Computed values

When ordered Al0.25In0.75P0.5As0.25Sb0.25 (Pm, monoclinic) is calculated with revTPSS, the ΔE_mix vs. Pm In4P2AsSb and Pm Al4P2AsSb is 17.68 meV per atom.